Simulation summary

hydroxylated monoclinic HfO2(-111), with 2.3 terminal OH and 2.3 bridging OH per nm², inhibitor layer of aniline (bound by aniline + OH* → C6H6N* + H2O), 1.31 nm² cell; optB88-vdW//r²SCAN+rVV10 (remark: r2SCAN+rVV10 missed its lab check on layers' densities and losses; the full layer is unfavourable at 200 °C and 100 Pa); saturation coverage θ_sat (filled until no sites remain or further molecules gain over 0.5 eV less than the first): 4.6 molecules per nm²